Simulation summary

Be3MgO4 (I-42m) was studied in r²SCAN, where its lattice constant a equals 4.032 Å, its lattice constant c equals 7.801 Å, its density equals 3.020 g/cm³ and its mean distance to the nearest neighbour equals 1.694 Å.
SrCoGe (P212121, No. 19) was studied in GGA-PBE, where its lattice constant a equals 6.432 Å, its lattice constant b equals 6.436 Å and its lattice constant c equals 6.446 Å.
Within GGA-PBEsol, Hf3N4 (I-43d, No. 220) is found to have a lattice constant a of 7.507 Å, a density of 9.288 g/cm³, a mean distance to the nearest neighbour of 2.042 Å, a shortest distance from N to its first shell of neighbours of 2.042 Å and a longest distance from N to its first shell of neighbours of 2.042 Å. Measurements on Hf3N4 (cubic (c-Hf3N4), I-43d) find a density of 13.06 g/cm³.
MgSnO2 (P4mm) was studied in rev-vdW-DF2, where its lattice constant a equals 3.868 Å, its lattice constant c equals 4.800 Å, its density equals 4.045 g/cm³ and its mean distance to the nearest neighbour equals 2.056 Å.
In2GaAl2Sb5 (Cm, No. 8) (-4.5% biaxial strain in the (001) plane) was studied in r²SCAN, where its lattice constant a equals 14.14 Å, its lattice constant b equals 4.266 Å, its lattice constant c equals 11.05 Å, its density equals 5.352 g/cm³, its mean distance to the nearest neighbour equals 2.649 Å and its shortest distance from Al to its first shell of neighbours equals 2.609 Å.
W2Mo2S5Se3 (P3m1, No. 156) was studied in PBE+D3(BJ), where its lattice constant a equals 3.198 Å, its lattice constant c equals 24.70 Å, its density equals 7.259 g/cm³ and its mean distance to the nearest neighbour equals 2.448 Å.
Within GGA-PBE, MgGeTi2O6 (R3, No. 146) is found to have a lattice constant a of 5.196 Å, a lattice constant c of 14.46 Å, a density of 4.253 g/cm³ and a mean distance to the nearest neighbour of 1.940 Å.
Within GGA-PBE, TbHoCoGe2 (C2/m, No. 12) is found to have a lattice constant a of 10.46 Å, a lattice constant b of 4.187 Å, a lattice constant c of 10.21 Å and a β of the conventional cell of 117.6 °.
Within GGA-PBEsol, a sheet of Sb2Se3 (+2% uniaxial strain along a shortest lattice vector) is found to have a lattice constant a of 4.050 Å, a lattice constant b of 9.828 Å, a mean distance to the nearest neighbour of 2.701 Å, a height between the outermost atoms of 6.020 Å, a shortest distance from Sb to its first shell of neighbours of 2.618 Å and a longest distance from Sb to its first shell of neighbours of 2.987 Å.
Within GGA-PBE, Ba3Ti2SnO9 (Amm2, No. 38) is found to have a lattice constant a of 4.081 Å, a lattice constant b of 17.29 Å, a lattice constant c of 5.768 Å, a density of 6.286 g/cm³ and a mean distance to the nearest neighbour of 2.151 Å.
Fe2CoNi (P4/mmm, No. 123) was studied in GGA-PBEsol, where its lattice constant a equals 2.868 Å, its lattice constant c equals 5.348 Å, its density equals 8.659 g/cm³ and its mean distance to the nearest neighbour equals 2.427 Å.
Within GGA-PBEsol, Cu2As2O7 (C2/m, No. 12) (remark: not the ground state) is found to have a lattice constant a of 7.281 Å, a lattice constant b of 8.229 Å, a lattice constant c of 4.917 Å, a density of 4.727 g/cm³, a mean distance to the nearest neighbour of 1.731 Å and a β of the conventional cell of 111.9 °. Measurements on Cu2As2O7 (monoclinic) find a density of 4.67 g/cm³.